Crystal  Symmetry  System  Theory  Result
YRu<sub>4</sub>Si<sub>2</sub>  P4<sub>2</sub>/mnm  partner: sapphire(0001), face: (1 0 0)  r²SCAN  work of adhesion on sapphire(0001) (r2SCAN) 2.05 J/m²; wetting ratio on sapphire(0001) (r2SCAN) 0.39
Ta<sub>3</sub>Mo<sub>2</sub>B<sub>2</sub>  Cmmm  partner: sapphire(0001)  r²SCAN  work of adhesion on sapphire(0001) (r2SCAN) 0.93 J/m²; wetting ratio on sapphire(0001) (r2SCAN) 0.14; r2SCAN interface energy with α-Al2O3(0001) 4.26 J/m²
Ti<sub>2</sub>Ge  P-62m  -  r²SCAN  work of adhesion on sapphire(0001) (r2SCAN) 1.26 J/m²
Hf<sub>2</sub>OsZn  Fm-3m  partner: sapphire(0001), face: (1 1 0)  r²SCAN  work of adhesion on sapphire(0001) (r2SCAN) 1.42 J/m²; wetting ratio on sapphire(0001) (r2SCAN) 0.39; r2SCAN interface energy with α-Al2O3(0001) 2.28 J/m²
YB2C4  Cmcm  partner: sapphire(0001)  r²SCAN  work of adhesion on sapphire(0001) (r2SCAN) 2.30 J/m²
TiFeSb  F-43m  partner: sapphire(0001)  r²SCAN  work of adhesion on sapphire(0001) (r2SCAN) 2.16 J/m²
Zr<sub>2</sub>OsZn  Fm-3m  partner: sapphire(0001)  r²SCAN  work of adhesion on sapphire(0001) (r2SCAN) 3.20 J/m²; wetting ratio on sapphire(0001) (r2SCAN) 0.88
Ti<sub>5</sub>CuSn<sub>3</sub>  P6<sub>3</sub>/mcm  partner: sapphire(0001)  r²SCAN  work of adhesion on sapphire(0001) (r2SCAN) 2.13 J/m²; wetting ratio on sapphire(0001) (r2SCAN) 0.68